With DFT (r2SCAN), we obtain for B1 Cu2 Mg2 Pd4 (I4/mmm) (remark: metallic, and in good metals electrons carry most of the heat) a K/μ of 3.41, a compressional wave velocity of 4.92 km s⁻¹, a v_t of 2.26 km s⁻¹, a Debye velocity of 2.55 km s⁻¹, a Debye characteristic temperature of 316 K and a minimum lattice thermal conductivity κ_min of 0.91 W/(m K).
With r2SCAN+U, we obtain for Cr1 In2 Mn1 O6 (P1) a K/μ of 2.31, a compressional wave velocity of 6.65 km s⁻¹, a v_t of 3.48 km s⁻¹, a Debye velocity of 3.89 km s⁻¹, a Debye characteristic temperature of 518 K and a minimum lattice thermal conductivity κ_min of 1.5 W/(m K).
With DFT (r2SCAN), we obtain for V6CrSi (Pm-3) (remark: metallic, and in good metals electrons carry most of the heat) a K/μ of 1.81, a compressional wave velocity of 7.22 km s⁻¹, a v_t of 4.08 km s⁻¹, a Debye velocity of 4.53 km s⁻¹, a Debye characteristic temperature of 576 K and a minimum lattice thermal conductivity κ_min of 1.6 W/(m K).
With r2SCAN+U, we obtain for MnCr2RuO8 (Cmmm) (remark: metallic, and in good metals electrons carry most of the heat) a K/μ of 2.06, a compressional wave velocity of 8.31 km s⁻¹, a v_t of 4.51 km s⁻¹, a Debye velocity of 5.03 km s⁻¹, a Debye characteristic temperature of 700 K and a minimum lattice thermal conductivity κ_min of 2.1 W/(m K).
With DFT (r2SCAN), we obtain for N3 Y1 Zn3 (P63/mmc) a K/μ of 1.76, a compressional wave velocity of 6.61 km s⁻¹, a v_t of 3.76 km s⁻¹, a Debye velocity of 4.18 km s⁻¹, a Debye characteristic temperature of 539 K and a minimum lattice thermal conductivity κ_min of 1.5 W/(m K).
With DFT (r2SCAN), we obtain for Ba2 In3 Ni2 (C2/m) (remark: metallic, and in good metals electrons carry most of the heat) a K/μ of 2.30, a compressional wave velocity of 3.39 km s⁻¹, a v_t of 1.78 km s⁻¹, a Debye velocity of 1.99 km s⁻¹, a Debye characteristic temperature of 200 K and a minimum lattice thermal conductivity κ_min of 0.44 W/(m K).
Calculations on Au1 Co2 Fe1 N1 (P4/mmm) with DFT (r2SCAN) (remark: metallic, and in good metals electrons carry most of the heat) yield a K/μ of 2.41, a compressional wave velocity of 5.33 km s⁻¹, a v_t of 2.76 km s⁻¹, a Debye velocity of 3.08 km s⁻¹, a Debye characteristic temperature of 409 K and a minimum lattice thermal conductivity κ_min of 1.2 W/(m K).
With DFT (r2SCAN), we obtain for Ga4 Mg3 Zn2 (C2/m) (remark: metallic, and in good metals electrons carry most of the heat) a K/μ of 2.53, a compressional wave velocity of 4.36 km s⁻¹, a v_t of 2.22 km s⁻¹, a Debye velocity of 2.49 km s⁻¹, a Debye characteristic temperature of 283 K and a minimum lattice thermal conductivity κ_min of 0.72 W/(m K).
With DFT (r2SCAN), we obtain for Cr1 Ga1 Mo2 (Ama2) (remark: metallic, and in good metals electrons carry most of the heat) a K/μ of 1.64, a compressional wave velocity of 6.14 km s⁻¹, a v_t of 3.56 km s⁻¹, a Debye velocity of 3.95 km s⁻¹, a Debye characteristic temperature of 484 K and a minimum lattice thermal conductivity κ_min of 1.3 W/(m K).
Calculations on Cr2 O10 Rb2 U1 (P-1) with DFT (r2SCAN) yield a K/μ of 2.00, a compressional wave velocity of 2.76 km s⁻¹, a v_t of 1.51 km s⁻¹, a Debye velocity of 1.69 km s⁻¹, a Debye characteristic temperature of 192 K and a minimum lattice thermal conductivity κ_min of 0.47 W/(m K).
With DFT (r2SCAN), we obtain for Rh1 Sm3 (Pnma) (remark: metallic, and in good metals electrons carry most of the heat) a K/μ of 4.23, a compressional wave velocity of 2.86 km s⁻¹, a v_t of 1.21 km s⁻¹, a Debye velocity of 1.37 km s⁻¹, a Debye characteristic temperature of 134 K and a minimum lattice thermal conductivity κ_min of 0.32 W/(m K).
Calculations on Ba3Ga2As4 (C2/m) with r2SCAN+rVV10 yield a K/μ of 1.91, a compressional wave velocity of 3.34 km s⁻¹, a v_t of 1.86 km s⁻¹, a Debye velocity of 2.07 km s⁻¹, a Debye characteristic temperature of 200 K and a minimum lattice thermal conductivity κ_min of 0.42 W/(m K).
With r2SCAN+rVV10, we obtain for Ag2 Cs3 I7 (I4/mmm) (remark: metallic, and in good metals electrons carry most of the heat) a K/μ of 3.96, a compressional wave velocity of 2.29 km s⁻¹, a v_t of 1.00 km s⁻¹, a Debye velocity of 1.12 km s⁻¹, a Debye characteristic temperature of 97 K and a minimum lattice thermal conductivity κ_min of 0.20 W/(m K).
With DFT (r2SCAN), we obtain for Ca1 Ir1 Sn1 Zn1 (Amm2) (remark: metallic, and in good metals electrons carry most of the heat) a K/μ of 2.22, a compressional wave velocity of 3.61 km s⁻¹, a v_t of 1.91 km s⁻¹, a Debye velocity of 2.14 km s⁻¹, a Debye characteristic temperature of 232 K and a minimum lattice thermal conductivity κ_min of 0.55 W/(m K).
With DFT (r2SCAN), we obtain for Cr1 Fe1 W1 (Imma) (remark: metallic, and in good metals electrons carry most of the heat) a K/μ of 2.05, a compressional wave velocity of 5.48 km s⁻¹, a v_t of 2.98 km s⁻¹, a Debye velocity of 3.32 km s⁻¹, a Debye characteristic temperature of 424 K and a minimum lattice thermal conductivity κ_min of 1.2 W/(m K).
Calculations on Hf1 S1 Si1 (P4/nmm) with DFT (r2SCAN) (remark: metallic, and in good metals electrons carry most of the heat) yield a K/μ of 1.41, a compressional wave velocity of 5.85 km s⁻¹, a v_t of 3.53 km s⁻¹, a Debye velocity of 3.90 km s⁻¹, a Debye characteristic temperature of 455 K and a minimum lattice thermal conductivity κ_min of 1.1 W/(m K).